DFT results

the Na5Sb (111) surface in Pmmn was studied in DFT (r2SCAN), where its work function φ equals 2.35 eV.
Within DFT (r2SCAN), the ordered Ba0.5Ca0.5Si2 (112) surface in I-4m2 is found to have a work function φ of 3.43 eV.
Within DFT (r2SCAN), the WC-type ruthenium monoboride (11-21) surface is found to have a work function φ of 4.48 eV.
the Cs8Pt (210) surface in I4/m was studied in DFT (r2SCAN), where its work function φ equals 1.97 eV.
the Ce3MnC3 (010) surface in Cmcm was studied in DFT (r2SCAN), where its work function φ equals 2.12 eV.
Within DFT (r2SCAN), the (103) surface of ZrPd2 in I4/mmm is found to have a work function φ of 4.05 eV.
A (151)-oriented surface of ScGe2 (scandium digermanide) in Cmcm was studied in DFT (r2SCAN), where its work function φ equals 3.65 eV.
Within r2SCAN+rVV10, the (152) surface of CsNdCuTe3 in Cmcm is found to have a work function φ of 4.16 eV.
Within DFT (r2SCAN), the (10-1) surface of Cs2Ag in P21/m is found to have a work function φ of 1.79 eV.
the Pt5SbTe2 (001) surface in I4/mmm was studied in r2SCAN+D4, where its work function φ equals 3.68 eV.
The (211) surface of ReRu3Si4 in Im-3m was studied in DFT (r2SCAN), where its work function φ equals 4.69 eV.
Within DFT (r2SCAN), the SrAu4Zn (11-22) surface in P-6m2 is found to have a work function φ of 3.93 eV.
Within r2SCAN+rVV10, the Zr2Co2SnTe (010) surface in Pmc2_1 is found to have a work function φ of 3.34 eV.
Within DFT (r2SCAN), the (111) surface of Be7B3 in Im-3m is found to have a work function φ of 4.21 eV.
Within r2SCAN+rVV10, the NaSrGe2O6 (221) surface in Fm-3m is found to have a work function φ of 5.48 eV.
Within DFT (r2SCAN), the Hf2Zr2CuAu (102) surface in P4/mmm is found to have a work function φ of 3.90 eV.